formula & case & method & remark & result \\
\hline
substitutional S on the Ni sublattice at the Σ9 (221)/[11̄0] STGB in CsCl-type NiAl & energetically preferred site, 0.74 nm² of boundary area per solute atom & r²SCAN & - & shortest S-Ni distance from the solute 2.27 Å; shortest S-Al distance from the solute 2.39 Å; Voronoi volume of the S solute 13.5 Å³ \\
S substituting for Ni at the NiAl(110)/Ta-terminated WC-type TaN(0001) coincidence interface & preferred site, area per solute 1.51 nm², surface cell ratio 13:20, relative rotation 16.1°, residual TaN strain 1.5% / -0.6% & r²SCAN & an idealized interface, with no sites tried inside the TaN & shortest S-Ni distance from the solute 2.16 Å; shortest S-Al distance from the solute 2.28 Å; shortest S-Ta distance from the solute 2.36 Å; Bader charge of the S solute -1.57 e; Voronoi volume of the S solute 13.6 Å³ \\